DFT results

formula; method; remark; result
reaction Mo(CH2CHCH2)Cp(CO)2* + O* → MoCp(CO)2* + CH2CH(CH2)O* on Mo(110); harmonic transition-state theory on RPBE//rev-vdW-DF2; only an estimate, as no saddle converged; "log10 of the forward rate constant in s⁻¹ (200 °C, per site at unit coverages) -0.6; log10 of the forward rate constant in s⁻¹ (300 °C, per site at unit coverages) 2.0; log10 of the forward rate constant in s⁻¹ (400 °C, per site at unit coverages) 3.8; log10 of the backward rate constant in s⁻¹ (300 °C, per site at unit coverages) 5.9"
elementary step CH2NH* + * → CH2* + NH* on Ru(10-11); harmonic transition-state theory on r²SCAN+rVV10//rev-vdW-DF2; the same calculation in rev-vdW-DF2 missed its lab check on barriers; "log10 of the forward rate constant in s⁻¹ (200 °C) 0.4; log10 of the forward rate constant in s⁻¹ (300 °C) 2.7; log10 of the forward rate constant in s⁻¹ (400 °C) 4.4; log10 of the backward rate constant in s⁻¹ (300 °C, per site at unit coverages) -6.0; log10 of the reaction probability per collision from the gas (300 °C) 0.0"